DFT results

Compound, Theory, Remark, Result
Mo3Sc/amorphous HfSiO4, r²SCAN, a learned potential made the glass, metal work function after separation from the dielectric 3.02 eV; work of adhesion Wad for rigid separation 2.50 J/m^2
Sc3Mg/amorphous Al2O3, r²SCAN, a learned potential made the glass, metal work function after separation from the dielectric 3.18 eV; work of adhesion Wad for rigid separation 3.35 J/m^2
Mg3Ti/amorphous ZrO2, r²SCAN, a learned potential made the glass, metal work function after separation from the dielectric 3.51 eV
Ag3Ga/amorphous Al2O3, r²SCAN, a learned potential made the glass, metal work function after separation from the dielectric 4.12 eV; work of adhesion Wad for rigid separation 0.649 J/m^2